{"formula": "cubic rhodium aluminide (RhAl)", "sg": "Pm-3m, no. 221", "case": "suspended (110)-oriented film, 1.05 nm in thickness,, 5 atomic layers thick, top surface covered by an ordered fluorine overlayer at 8 atoms nm⁻²", "xc": "PBEsol on rescaled r2SCAN geometries", "remark": "not checked against measurements", "surface binding energy per adsorbed F atom with respect to ½ F2 (negative if favourable, not ZPE-corrected) [eV]": -3.54}